According to harmonic transition-state theory on optB88-vdW//rev-vdW-DF2, the reaction Ir(chd)* → Ir(cyclo[CH2CHCHCHCHCH])* + H* on Ir(211) (chd: 1,3-cyclohexadiene) (remark: the same calculation in rev-vdW-DF2 missed its lab check on barriers; the barrier may be far too high, as the path may not begin at the reactant's lowest pose) has a log10 kf(200 °C) in s⁻¹ of 5.0, a log10 kf(300 °C) in s⁻¹ of 6.5, a log10 kf(400 °C) in s⁻¹ of 7.5 and a log10 kb (s⁻¹ per site, unit coverages) at 300 °C of 1.1.

At the harmonic transition-state theory on optB88-vdW//rev-vdW-DF2 level, the reaction CHCHCHCHCH* → CHCHCHCHC* + H* on Rh(111) (remark: the same calculation in rev-vdW-DF2 missed its lab check on barriers) shows a log10 kf(200 °C) in s⁻¹ of 10.0, a log10 kf(300 °C) in s⁻¹ of 10.6, a log10 kf(400 °C) in s⁻¹ of 11.0 and a log10 kb (s⁻¹ per site, unit coverages) at 300 °C of 8.0.

According to harmonic transition-state theory on rev-vdW-DF2, the reaction Mo(CH2CHCH2)Cp(CO)2* + O* → Mo(CH2CCH2)Cp(CO)2* + OH* on Mo(111) (remark: this method missed its lab check on barriers) has a log10 of the forward reaction rate per site in s⁻¹ at unit coverages and 200 °C of 3.2, a log10 of the forward reaction rate per site in s⁻¹ at unit coverages and 300 °C of 4.9, a log10 of the forward reaction rate per site in s⁻¹ at unit coverages and 400 °C of 6.2 and a log10 kb (s⁻¹ per site, unit coverages) at 300 °C of -2.9.

According to harmonic transition-state theory on r2SCAN+rVV10//rev-vdW-DF2, the reaction CH3CH2CH2CH3* → CH3CH2CH2CH2* + H* on Al-terminated Al3Ti(110) (remark: the same calculation in rev-vdW-DF2 missed its lab check on barriers) has a log10 kf(200 °C) in s⁻¹ of -4.3, a log10 kf(300 °C) in s⁻¹ of -1.4, a log10 kf(400 °C) in s⁻¹ of 0.6, a log10 kb (s⁻¹ per site, unit coverages) at 300 °C of 3.7 and a log10 γ at 300 °C, γ = reaction probability per gas-surface collision of -14.2.